Calculated properties

r2SCAN+rVV10 predicts that the cubic VH2(111)/cubic Cu(111) interface, coincidence cell 3 has a W_sep of 2.27 J/m2, a minimum atom–atom distance between film and substrate of 1.71 Å and an interfacial contact potential of -0.324 eV. r2SCAN+rVV10 gives the cubic ThRh3(110)/tetragonal Pt2Si(112) interface, coincidence cell 3 a W_sep of 3.69 J/m2, a minimum atom–atom distance between film and substrate of 2.31 Å and an interfacial contact potential of -1.06 eV.